Computed values

Within r2SCAN+U, MnSnF6 [#225] is found to have an energy above hull of 11 meV/atom, a density of 3.54 g/cm³ and a formation energy with spin-orbit coupling of -2.836 eV/atom. In the lab, MnSnF6 (LiSbF6 type, R-3) shows a density of 3.99 g/cm³ (from X-ray cell).